Simulation summary

At the WC level, SrAgCu2Sb2 [P-3m1] shows a mean density of states in a window of roughly ±0.2 eV centred on EF of 0.450 states/eV per atom.
At the HISS level, the (11-20) surface of InAlO3 [R3c] (7.7 Å film) (remark: doubtful: it includes the strain energy of another functional's geometry) shows a surface energy of 1.53 J/m².
According to PET-MAD-S 1.6 (machine-learned potential), LiCuAlGaSe4 [#82] has a formation energy per atom of -0.90 eV atom⁻¹.
According to DFT-PBEsol, InCu3O2 (110) [#64] (4.6 Å film) has a VBM depth below vacuum of 4.54 eV.